Simulation summary

| crystal | space group | method | result |
|---|---|---|---|
| K2MgSb2Sr | Pmc2_1 | r2SCAN+rVV10 | field gradient Vzz (Sr) 2.57 ×10²¹ V/m²; field gradient's asymmetry (Sr) 0.04; quadrupole coupling size (Sr) 18.9 MHz; highest NQR line (Sr) 3.16 MHz; field gradient Vzz (Mg) -0.75 ×10²¹ V/m²; field gradient's asymmetry (Mg) 0.71 |
| La2PdZn5 | Cmcm | DFT (r2SCAN) | field gradient Vzz (Pd) 14.1 ×10²¹ V/m²; field gradient's asymmetry (Pd) 0.23; quadrupole coupling size (Pd) 225 MHz; highest NQR line (Pd) 66.7 MHz |
| BaGa12Zn6 | R-3m | DFT (r2SCAN) | field gradient Vzz (Ba) -6.72 ×10²¹ V/m²; field gradient's asymmetry (Ba) 0.00; quadrupole coupling size (Ba) 38.3 MHz; highest NQR line (Ba) 19.2 MHz; field gradient Vzz (Zn) -2.38 ×10²¹ V/m²; field gradient's asymmetry (Zn) 0.85 |
| GeV(BO3)2 | R-3 | r2SCAN+U | field gradient Vzz (Ge) -0.25 ×10²¹ V/m²; field gradient's asymmetry (Ge) 0.02; quadrupole coupling size (Ge) 1.21 MHz; highest NQR line (Ge) 0.201 MHz; field gradient Vzz (V) -1.35 ×10²¹ V/m²; field gradient's asymmetry (V) 0.01 |
| Ge4La2Sc3 | P2_1/c | DFT (r2SCAN) | field gradient Vzz (La) 6.04 ×10²¹ V/m²; field gradient's asymmetry (La) 0.30; quadrupole coupling size (La) 30.1 MHz; highest NQR line (La) 6.39 MHz |
| K2CdSbH | P21/m | r2SCAN+rVV10 | field gradient Vzz (H) 0.37 ×10²¹ V/m²; field gradient's asymmetry (H) 0.08; quadrupole coupling size (H) 0.026 MHz; highest NQR line (H) 0.020 MHz |
| AgNi3Sn4Y2 | P-4m2 | DFT (r2SCAN) | field gradient Vzz (Y) 2.50 ×10²¹ V/m²; field gradient's asymmetry (Y) 0.25; field gradient Vzz (Ag) -0.38 ×10²¹ V/m²; field gradient's asymmetry (Ag) 0.00 |
| BMg2O5V | Pbam | r2SCAN+U | field gradient Vzz (V) -6.39 ×10²¹ V/m²; field gradient's asymmetry (V) 0.96; quadrupole coupling size (V) 8.03 MHz; highest NQR line (V) 1.55 MHz; field gradient Vzz (B) 2.73 ×10²¹ V/m²; field gradient's asymmetry (B) 0.07 |
| HgIInSe | P3m1 | r2SCAN+rVV10 | field gradient Vzz (I) 7.48 ×10²¹ V/m²; field gradient's asymmetry (I) 0.00; quadrupole coupling size (I) 124 MHz; highest NQR line (I) 37.3 MHz |
| HfO6Sb2Tl2 | C2/m | r2SCAN+rVV10 | field gradient Vzz (Tl) -10.9 ×10²¹ V/m²; field gradient's asymmetry (Tl) 0.31; field gradient Vzz (Hf) 14.1 ×10²¹ V/m²; field gradient's asymmetry (Hf) 0.03; quadrupole coupling size (Hf) 1146 MHz; highest NQR line (Hf) 246 MHz |
| BBi2Nb4 | I4/m | DFT (r2SCAN) | field gradient Vzz (B) 1.08 ×10²¹ V/m²; field gradient's asymmetry (B) 0.00; quadrupole coupling size (B) 1.06 MHz; highest NQR line (B) 0.531 MHz; field gradient Vzz (Bi) -3.02 ×10²¹ V/m²; field gradient's asymmetry (Bi) 0.16 |
| CuEuGdS3 | Cmcm | DFT (r2SCAN) | field gradient Vzz (Eu) -6.59 ×10²¹ V/m²; field gradient's asymmetry (Eu) 0.76; quadrupole coupling size (Eu) 144 MHz; highest NQR line (Eu) 39.6 MHz; field gradient Vzz (Gd) 3.20 ×10²¹ V/m²; field gradient's asymmetry (Gd) 0.56 |
| Pd6ZnAl3 | P21/m | DFT (r2SCAN) | field gradient Vzz (Zn) -1.47 ×10²¹ V/m²; field gradient's asymmetry (Zn) 0.60; quadrupole coupling size (Zn) 4.34 MHz; highest NQR line (Zn) 1.23 MHz |
| RaAc2PtO5 | P4/mbm | DFT (r2SCAN) | field gradient Vzz (Ra) -11.1 ×10²¹ V/m²; field gradient's asymmetry (Ra) 0.00; field gradient Vzz (Ac) 20.3 ×10²¹ V/m²; field gradient's asymmetry (Ac) 0.19 |
| Br5ThTl | Immm | r2SCAN+rVV10 | field gradient Vzz (Tl) 8.84 ×10²¹ V/m²; field gradient's asymmetry (Tl) 0.47; field gradient Vzz (Th) 29.9 ×10²¹ V/m²; field gradient's asymmetry (Th) 0.12; quadrupole coupling size (Th) 2245 MHz; highest NQR line (Th) 671 MHz |
| Ge3N2Y7 | Cmmm | DFT (r2SCAN) | field gradient Vzz (N) -1.80 ×10²¹ V/m²; field gradient's asymmetry (N) 0.79; quadrupole coupling size (N) 0.889 MHz; highest NQR line (N) 0.842 MHz |